Computed values

compound & symmetry & method & result \\
\hline
tetragonal YCu$_2$AlGe & I4mm, #107 & DFT (r2SCAN) & CIELAB lightness 74; CIE a* 2; b* 3; metric chroma C*$_{ab}$ 4 \\
cubic SrCaIr$_4$ & F-43m, #216 & hybrid DFT (HSE06) & calculated E$_g$ 0.00 eV \\
rhombohedral MgCo$_3$Si$_7$ & R-3c, #167 & DFT (r2SCAN) & Bader volume averaged over Mg sites 5.5 Å³; Bader volume averaged over Co sites 13.9 Å³; Bader volume averaged over Si sites 13.2 Å³ \\
trigonal RbBaInBr$_6$ & P-31c, #163 & r2SCAN+rVV10 & average Bader charge of Rb 0.86 e; average Bader charge of Ba 1.59 e; average Bader charge of In 1.56 e; average Bader charge of Br -0.67 e \\
6H-perovskite NaBa$_3$Ir$_2$O$_9$ & - & DFT (r2SCAN) & ⟨μ$_{spin}$(Ir)⟩ including induced moments 2.4 μB \\
monoclinic Pd$_8$Zn$_2$Bi & C2/m, #12 & DFT (r2SCAN) & 4d-projected local density of states at the Fermi level per eV per palladium atom 0.28; 3d-projected local density of states at the Fermi level per eV per zinc atom 0.006; 6s-projected local density of states at the Fermi level per eV per bismuth atom 0.10; 6p-projected local density of states at the Fermi level per eV per bismuth atom 0.42 \\
rhombohedral Zr$_6$AlN & R-3, #148 & DFT (r2SCAN) & reflectivity (450 nm) 50 %; reflectivity (550 nm) 51 %; reflectivity (633 nm) 55 %; reflectivity (650 nm) 55 % \\
tetragonal Ca$_6$AgIn$_2$ & P4$_2$/mnm, #136 & DFT (r2SCAN) & hyperbolic bandwidth 0.00 eV; average interband ε₂ between 800 and 2500 nm 45 \\
tetragonal La$_2$Pt$_4$InGe$_3$ & P-4m2, #115 & DFT (r2SCAN) & ε″ (interband, 0.5 eV) 77; ε″ (interband, 0.75 eV) 46; ε″ (interband, 1 eV) 27; ε″ (interband, 1.25 eV) 17; ε″ (interband, 1.5 eV) 16; ε″ (interband, 2 eV) 11 \\
Tl2HgI2F2 & C2/m & r2SCAN+rVV10 & effective mass of electrons 1.70 m0 \\
orthorhombic Co$_2$NiPd$_6$ & Fmmm, #69 & DFT (r2SCAN) & Bader volume averaged over Co sites 10.6 Å³; Bader volume averaged over Ni sites 10.8 Å³; Bader volume averaged over Pd sites 15.3 Å³ \\
monoclinic Cs$_3$Tl$_2$Te$_4$ & C2/c, #15 & r2SCAN+rVV10 & occupied Te 5s band centre relative to E$_F$ -10.59 eV; number of electrons in occupied 5p states per Te atom 4.7; occupied Te 5p band centre relative to E$_F$ -1.75 eV \\